When the reaction RuCp2 → Ru(C5H5)* + C5H5* (RuCp2 = bis(cyclopentadienyl)ruthenium) on Si0.5Ge0.5(100)-(2×1), with one H on each dimer atom (1.22 nm² cell) is calculated with HSE06-D3(BJ)//r2SCAN+rVV10 (remark: r2SCAN+rVV10 missed its lab check on barriers; a lower path may exist; one random arrangement of the alloy; other bonds change too; the saddle covers only part of the step), the transition-state energy relative to the adsorbed state is 3.03 eV and the transition-state energy relative to the separated reactants is 2.33 eV.

When the reaction N-H* + RuCp2 → N-Ru(C5H5)* + CpH (RuCp2 = bis(cyclopentadienyl)ruthenium) on β-Si<sub>3</sub>N<sub>4</sub>(0001) surface terminated with 6.0 Si-H and 6.0 NH groups per nm² (1.50 nm² cell) is calculated with HSE06-D3(BJ)//r2SCAN+rVV10 (remark: r2SCAN+rVV10 missed its lab check on barriers), the transition-state energy relative to the adsorbed state is 3.23 eV and the transition-state energy relative to the separated reactants is 2.46 eV.

When the reaction O-[C3H9Si]* + Si(OH)(OtBu)3 → O-Si(OtBu)3* + [C3H9Si]OH (Si(OH)(OtBu)3 = tris(tert-butoxy)(hydroxy)silane) at a full inhibitor layer of (dimethylamino)trimethylsilane (bound by SiMe3(NMe2) + H* → SiC3H9* + C2H7N; 2.8 per nm²), less one molecule per cell, on a-SiO<sub>2</sub> with an OH site density of 4.1 sites/nm² (1.45 nm² cell) is calculated with r2SCAN+rVV10 (remark: not checked against measurements; one patch of a glass that a learned potential made; the slab has a lower form), the E(adsorbed products) − E(separated reactants) is 0.08 eV and the reaction energy including product desorption, relative to the separated reactants is 0.36 eV.

We ran transition-state theory on optB88-vdW//r2SCAN+rVV10 on the reaction SiH2(NEt2)2 → SiH2(NEt2)* + NEt2* (SiH2(NEt2)2 = bis(diethylamino)silane) at a full inhibitor layer of aniline (bound by aniline → C6H6N* + ½ H2; 2.7 per nm²) on clean tungsten (110) surface (1.48 nm² cell, gas at 10 Pa) (remark: not checked against measurements; the inhibitors move aside, over an unknown barrier; the product can fall back, so it assumes a further step that takes 1 s; with estimated vibrations) and found that its log₁₀ of the net reaction rate per surface site (s⁻¹) at 150 °C, side reactions ignored is -31.5, its log₁₀ of the net reaction rate per surface site (s⁻¹) at 250 °C, side reactions ignored is -28.7 and its log₁₀ of the net reaction rate per surface site (s⁻¹) at 350 °C, side reactions ignored is -26.8.

When tricarbonyl(trimethylenemethane)ruthenium adsorbed on a full inhibitor layer of 1,2,4-triazole (bound by triazole → C2H2N3* + ½ H2; 5.4 per nm²) on clean copper (111) surface (1.48 nm² cell) is calculated with optB88-vdW//r2SCAN+rVV10 (remark: not checked against measurements), the adsorption energy for molecular (undissociated) adsorption, negative if favourable is -0.58 eV.

When the reaction Ru(tmm)(CO)3 → C7H5O3Ru* + H* (by C-H scission; Ru(tmm)(CO)3 = tricarbonyl(trimethylenemethane)ruthenium) at a full inhibitor layer of benzoic acid (bound by PhCOOH → C7H5O2* + ½ H2; 1.9 per nm²) on clean ruthenium (0001) surface (1.57 nm² cell, gas at 10 Pa) is calculated with transition-state theory on r2SCAN+rVV10 (remark: not checked against measurements; assumes that the H is carried off; the inhibitors move aside, over an unknown barrier; with estimated vibrations), the log₁₀ of the net reaction rate per surface site (s⁻¹) at 150 °C, side reactions ignored is -15.4, the log₁₀ of the net reaction rate per surface site (s⁻¹) at 250 °C, side reactions ignored is -12.7 and the log₁₀ of the net reaction rate per surface site (s⁻¹) at 350 °C, side reactions ignored is -10.8.

When the reaction F* + HfCp(NMe2)3 → NMe2* + Hf(C5H5)F(NMe2)2 (HfCp(NMe2)3 = (cyclopentadienyl)tris(dimethylamido)hafnium) on HfO<sub>2</sub> (amorphous, 6.7 surface F per nm²) (1.19 nm² cell) is calculated with r2SCAN+rVV10 (remark: one patch of a glass that a learned potential made; the slab has a lower form), the d_N-Hf (new bond, product state) is 2.01 Å.

When the reaction Ru(EtCp)* + H2 → RuH(EtCp)* + H* (with that H on an atom that held the fragment) on a-Ta<sub>2</sub>O<sub>5</sub> at 4.7 OH nm⁻² with surface-bound O-Ru(EtCp)* from the Ru(EtCp)(dmpd) + O-H* ligand-exchange step with Hdmpd elimination (1.27 nm² cell, gas at 10 Pa) is calculated with transition-state theory on r2SCAN+rVV10 (remark: not checked against measurements; a bond of the adsorbed molecule is much longer than in the gas; one patch of a glass that a learned potential made; the precursor's own reaction is doubtful; the product can fall back, so it assumes a further step that takes 1 s; the slab has a lower form), the log₁₀ of the net reaction rate per surface site (s⁻¹) at 150 °C, side reactions ignored is -12.8, the log₁₀ of the net reaction rate per surface site (s⁻¹) at 250 °C, side reactions ignored is -12.4, the log₁₀ of the net reaction rate per surface site (s⁻¹) at 350 °C, side reactions ignored is -12.1 and the log₁₀ of the net reaction rate per surface site (s⁻¹) at 450 °C, side reactions ignored is -11.9.